DFT results

compound  space group  functional  formation energy [eV atom⁻¹]
Zn2InAl2  I4/mmm  r²SCAN  0.07